Within PBEsol on HSE06 geometries, Os replacing Ga in indium gallium zinc oxide (InGaZnO₄) in P2/m, No. 10 (Ga and Zn ordered in rows, charge +2, spin 1/2, about Cs symmetry, nucleus: In with 6 O at 2.13 to 2.26 Å, 3.68 Å from the atom with the most spin, mean of 2 alike) (remark: the isotropic part lacks core polarization) is found to have an A_iso(¹¹⁵In) of 7.08 MHz and an axial component of the ¹¹⁵In hyperfine tensor, (A∥ − a_iso)/2 of 3.39 MHz.